DFT results

| crystal | symmetry | system | functional | enthalpy of formation [eV/atom] |
|---|---|---|---|---|
| Ba16Sr7U8TeO48 | I4/mmm | - | HSE06 | -3.06 |
| GaWO4F | C2/c | - | r²SCAN | -2.33 |
| tetragonal Nb$_{7}$Ba$_{2}$O$_{10}$ | I4/mmm, tetragonal | - | r²SCAN | -2.55 |
| Zn2FeRu(P2O7)2 | P-1 | - | r2SCAN+rVV10 | -2.02 |
| TiK2GeSi2O9 | P21/m | - | r2SCAN+U | -2.78 |
| tetragonal AlPt$_{6}$Ni | P4/mmm, tetragonal | - | r²SCAN | -0.40 |
| tetragonal Zn$_{5}$Sb$_{2}$Te$_{4}$ | P4$_{2}$/mnm, tetragonal | - | r2SCAN+rVV10 | -0.35 |
| cubic SnRuTi$_{2}$ | F-43m, cubic | - | r²SCAN | -0.46 |
| cubic OsCoTaMg | F-43m, cubic | - | r²SCAN | -0.18 |
| tetragonal Cd$_{4}$NiTi$_{4}$ | I4/mmm, tetragonal | - | r²SCAN | 0.00 |
| monoclinic VLuO$_{4}$ | P2$_{1}$/c, monoclinic | spin-unpolarized | r²SCAN | -3.15 |
| ZnGaSbTe | R3m | - | r2SCAN+rVV10 | -0.34 |
| trigonal MgAg$_{2}$O$_{2}$ | P-3m1, trigonal | - | r²SCAN | -0.98 |
| orthorhombic Pd$_{5}$TiMg$_{4}$ | Cmmm, orthorhombic | - | r²SCAN | -0.68 |
| triclinic Nb$_{4}$CuNa$_{3}$O$_{12}$ | P-1, triclinic | - | r²SCAN | -2.58 |
| orthorhombic CsGeOF | Pna2$_{1}$, orthorhombic | - | HSEsol | -1.99 |
| Nb2RuMo2Te4 | P4/m | - | r²SCAN | -0.29 |
| rhombohedral BaCo$_{2}$As$_{2}$O$_{8}$ | R-3, rhombohedral | - | r2SCAN+U | -1.86 |
| rhombohedral Sn$_{3}$Co$_{2}$Te$_{3}$ | R-3, rhombohedral | - | r2SCAN+rVV10 | -0.24 |
| NaZn3GaSe5 | P213 | - | r2SCAN+rVV10 | -0.86 |
| Ca15ZnO16 | P42/nmc | - | r2SCAN0 | -2.69 |
| triclinic Sn$_{3}$ZnO$_{7}$ | P-1, triclinic | - | HSEsol | -1.70 |
| Ti3Sn8TaO16 | C222 | - | r2SCAN+U | -2.22 |
| ScMo2N4 | Pnnm | - | r²SCAN | -1.02 |